Calculated properties

Neutral O_{i} in SnPtS2Se2 [P3m1, #156] (24-atom supercell) was studied in r2SCAN+D3(BJ), where its largest host-atom relaxation distance equals 0.456 Å.

Neutral W_{i} in scheelite SrWO4 (24-atom supercell) was studied in GGA-PBEsol, where its largest host-atom relaxation distance equals 0.468 Å.